IrSi (Pnma), free-standing 0.42 nm thick (101) film, 6 atomic layers, both faces Ir-terminated and cut 0.21 Å above the next Si layer, 300 K, current along [10-1] by PBEsol on rescaled r2SCAN geometries (remark: not checked against measurements; partly reconstructed from the ideal cut) → ballistic conductance per unit width at E − EF = -0.2 eV 2.16 G₀/nm, ballistic conductance per unit width at E − EF = -0.1 eV 2.20 G₀/nm, ballistic conductance per unit width at E − EF = +0.1 eV 1.77 G₀/nm, ballistic conductance per unit width at E − EF = +0.2 eV 2.19 G₀/nm
complex of substitutional Sn_B and a neighboring H adatom in an isolated h-BN monolayer by HSE06 (remark: depends on the cell's size; not checked against measurements) → association energy for neutral defects (positive = bound) 4.04 eV
gaseous Co(allyl)(CO)⁺, doublet, cation of: (allyl)(carbonyl)cobalt by ωB97X-D3(BJ) → Hirshfeld atomic charge of Co 0.43 e, Hirshfeld fragment charge q(allyl) 0.37 e, Hirshfeld charge of the carbonyl ligand 0.20 e, Hirshfeld Nα − Nβ for the Co atom 1.40, Hirshfeld spin population on the allyl ligand -0.38, sum of Hirshfeld spin populations on C and O of the carbonyl ligand -0.02
β-phase Si3N4(0001) with surface group densities of 6.0 nm⁻² (NH2) and 6.0 nm⁻² (NH), reaction N-Hf(C5H5)(NMe2)2* + N2H4 → N-Hf(C5H5)(NMe2)(NHNH2)* + HNMe2 (co-reactant's ligand exchange; following N-H* + HfCp(NMe2)3 → N-Hf(C5H5)(NMe2)2* + HNMe2; the grafted Hf is bonded to one NH of the surface), 1.50 nm² supercell by HSE06-D3(BJ)//r2SCAN+rVV10 (remark: r2SCAN+rVV10 missed its lab check on barriers) → activation barrier relative to the adsorbed state 0.98 eV, transition state energy with respect to the isolated reactants 0.47 eV, reverse activation energy from the adsorbed products 0.44 eV, overall reaction barrier, maximum energy rise from any state to a subsequent state, including product desorption 0.98 eV
wz-AlN:Mg,W with 12.5% Mg and 4.17% W as percentages of all cation sites, cell and ions relaxed to zero stress, one Al40Mg6W2N48 SQS cell, single ferroelectric domain by r2SCAN (remark: the same calculation in r2SCAN+rVV10 missed its lab check) → piezo coefficient d33 8.2 pm/V, piezo coefficient d31 -3.0 pm/V, piezo coefficient d15 -2.4 pm/V, effective thin-film piezoelectric constant d33,f, clamped in plane, along c 6.05 pm/V
rutile TiO2, (111) film strained 50% of the way to the lattice of RhO2, space group C2/m by r2SCAN+rVV10 (remark: not checked against measurements; its symmetry isn't settled) → elastic strain energy relative to the stress-free state 6.3 meV per formula unit, in-plane stress (σxx + σyy)/2 (tensile positive) -2.3 GPa, imposed in-plane lattice strain via the basal cell edge (+ = tensile) -1.22 %, film in-plane strain set through cell parameter c (positive in tension) 2.28 %
interstitial hydrogen in amorphous indium gallium oxide (In:Ga = 3:1), in charge state +1, bonded as H–O(Ga)(In)2 with O–Ga 2.09 Å and O–In 2.18, 2.27 Å, next O 2.0 Å from H by r2SCAN (remark: a learned potential made the glass; this method's wavenumbers just missed their lab check) → O-H stretching vibration wavenumber without anharmonic correction 3554 cm-1, d_O-H 0.974 Å, Bader charge of H 0.61 e
surface-bound MoOBr2 on silicon-terminated Mo3Si(110) by rev-vdW-DF2 → shortest Mo-Si distance (adsorbate Mo, surface Si) 2.41 Å, shortest bond from adsorbate Mo to surface Mo 2.71 Å, shortest Br-Si distance (adsorbate Br, surface Si) 2.77 Å, shortest Br-Mo distance (adsorbate Br, surface Mo) 2.82 Å, shortest O-Si distance (adsorbate O, surface Si) 1.74 Å, shortest O-Mo distance (adsorbate O, surface Mo) 2.18 Å
Si2N2O on (001)-oriented Si, Si dangling bond (backed by three Si, a centre of the Pb family) near the interface, 0.8 Å into the Si from interface 1, total charge +1, reaction: Si-H + H on an anion → bare Si + H2 by HSE06 (remark: one path at one site in one model; the H2 is bound to the site; this method missed its lab check) → initial state (IS) energy with the noninteracting neutral dangling bond, H2 gas molecule and Si valence-band-edge hole as the reference -0.04 eV, saddle-point energy measured from the separated neutral dangling bond, H2 in vacuum and a hole at the valence band maximum of silicon 0.52 eV, energy of the reaction end point, taking the isolated charge-neutral dangling bond plus H2(g) plus a hole at the silicon VBM as zero 0.12 eV
Na2Au (I4/mcm), r2SCAN structure by r2SCAN + SOC + Boltzmann transport with a constant relaxation time (remark: the same calculation in r2SCAN missed its lab check on Hall coefficients for a constant mean free path; a component's sign depends on the scattering that is assumed; so anisotropic that a polycrystal's value can lie far from the mean) → ordinary RH (B ∥ a, B → 0, 295 K) -1.44 ×10⁻¹⁰ m³/C, ordinary part of the weak-field Hall coefficient at 295 K for H//c (RH < 0 if electron-like) 1.83 ×10⁻¹⁰ m³/C, directionally averaged low-field Hall coefficient R0 at T = 295 K -0.348 ×10⁻¹⁰ m³/C
gas-phase dissociative ionization e⁻ + RhCp(PMe3) → Rh(PMe3) + Cp⁺ + 2 e⁻ by ωB97M-V//ωB97X-D3(BJ) (remark: not checked against measurements; a ground state's spin is unsure) → thermochemical threshold at 0 K 11.21 eV
monoclinic ZrO2 (P21/c), Al on Zr's site, net spin 1 μB at charge 0 and 0 μB at charge -1 by HISS (remark: the same atoms are lower as another defect; the carrier changes its orbital on the way; the host also self-traps holes; such barriers missed their lab check, and real ones can be far lower) → Eb (Marcus), hole capture, q = -1 0.00 eV